First-principles data

compound; system; method; remark; shift caused by doping in the lowest of the levels split from the top of the valence band [eV]; SW of the lowest VBM sublevel [%]; doping shift ΔEv of the second-lowest-energy component of the split VB edge [eV]; spectral weight (SW) of the second lowest of the levels split from the top of the valence band [%]
2H-WS2 (space group P63/mmc) with Sn replacing 4.17% of the W atoms (7.7×10²⁰ cm⁻³); bulk layered crystal, periodic array of neutral dopants, at the undoped r2SCAN+rVV10 lattice, no spin-orbit coupling; LAK on r2SCAN+rVV10 geometries; "not checked against measurements; its carriers are neither clearly free nor bound; the valence band edge is ill-defined"; -0.550; 12; -0.014; 78